{"formula": "amorphous InGaZnO4", "case": "O atom (bonded to 2 In, 1 Ga and 1 Zn at 1.88 to 2.41 Å), defect-free, quenched sample 6", "xc": "LAK on r2SCAN geometries", "remark": "such values missed their lab check; a learned potential made the glass", "¹⁷O QCC (C_Q) [MHz]": 3.29}